| Formula | Space group | System | Functional | Surface energy per unit area [J/m²] |
|---|---|---|---|---|
| Hf6Zr3N | Cmc21 | (041) surface | r²SCAN | 2.05 |